Computed values

compound  space group  functional  result
trigonal RbTbSe₂O₈  P-3  r2SCAN meta-GGA  mean Bader charge (Rb) 0.91 e; mean Bader charge (Tb) 2.34 e; mean Bader charge (Se) 3.02 e; mean Bader charge (O) -1.16 e
trigonal barium ferroniobate  P-3m1  r²SCAN+U  mean Bader charge (Ba) 1.60 e; mean Bader charge (Fe) 1.91 e; mean Bader charge (Nb) 2.81 e; mean Bader charge (O) -1.32 e